Calculated properties

Task: estimate the HSE06 result for the point defect In_Al in amorphous Al₂₅Si₁₂.₅O₆₂.₅ (mean over sites) (remark: this method missed its lab check; a learned potential made the glass; HSE06 spreads holes too much in silica; only 1 of 6 sites gave a value).
Answer: vertical (Franck–Condon) 0 → +1 transition level above the VBM -0.43 eV and vertical charge transition level below the CBM, charge 0 to +1 6.19 eV

Q: What does r2SCAN+rVV10 give for amorphous 89.5SiO₂·6.6Li₂O·3.9B₂O₃ (remark: a learned potential made the glass)?
A: The specific heat capacity in the harmonic approximation at 500 K is 1.02 J g⁻¹ K⁻¹ and the specific heat capacity in the harmonic approximation at 600 K is 1.09 J g⁻¹ K⁻¹.

Task: estimate the r2SCAN+rVV10 result for amorphous 25.2Al₂O₃·21.1Ta₂O₅·37.4HfO₂·16.3La₂O₃ (remark: a learned potential made the glass; this method failed its lab check; its conductivities tend to be low).
Answer: Allen–Feldman κ at 600 K 0.886 W/(m K)

Task: estimate the r2SCAN+rVV10 result for amorphous 70.1ZnO·9.6In₂O₃·16.9GeO₂·3.4Ga₂O₃ (remark: a learned potential made the glass; this method failed its lab check; its conductivities tend to be low).
Answer: Allen–Feldman κ at 100 K 0.451 W/(m K), Allen–Feldman κ at 150 K 0.574 W/(m K), Allen–Feldman κ at 200 K 0.653 W/(m K), Allen–Feldman κ at 250 K 0.706 W/(m K), Allen–Feldman κ at 400 K 0.786 W/(m K) and Allen–Feldman κ at 500 K 0.809 W/(m K)

Task: estimate the HSE06 result for the point defect Ag_Nb in amorphous Nb₂₈.₅₇O₇₁.₄₃ (mean over sites) (remark: this method missed its lab check; a learned potential made the glass).
Answer: vertical (Franck–Condon) 0 → -1 transition level above the VBM 2.87 eV, vertical charge transition level below the CBM, charge 0 to -1 1.41 eV, vertical (Franck–Condon) -1 → 0 transition level above the VBM 0.51 eV, vertical charge transition level below the CBM, charge -1 to 0 3.80 eV, vertical (Franck–Condon) -1 → -2 transition level above the VBM 3.66 eV and vertical charge transition level below the CBM, charge -1 to -2 0.65 eV

Q: What does HSE06 give for Br on O's site in amorphous Sc2O3 (mean over sites) (remark: this method failed its lab check; a learned potential made the glass)?
A: The E(0/1+) - E_VBM is 4.69 eV, the E_CBM - E(0/1+) is 0.79 eV, the E(1-/0) - E_VBM is 5.12 eV and the E_CBM - E(1-/0) is 0.36 eV.

Task: estimate the r2SCAN+rVV10 result for amorphous 25.8In₂O₃·28.9SnO₂·27.7ZnO·17.6WO₃ (remark: a learned potential made the glass; this method failed its lab check; its conductivities tend to be low).
Answer: Allen–Feldman thermal conductivity κAF at 300 K 0.715 W/(m K) and heat diffusivity at 300 K 0.290 mm²/s

Q: What does r2SCAN+rVV10 give for amorphous Si82Y12Al6 oxynitride with 56% N (remark: a learned potential made the glass)?
A: The mass density ρm is 3.228 g/cm^3, the Young's modulus (Y) is 165.133 GPa, the mean number of nearest neighbours around a cation is 4.269, the mean bond distance is 1.824 angstrom and the formation energy per atom is -1.950 eV atom⁻¹.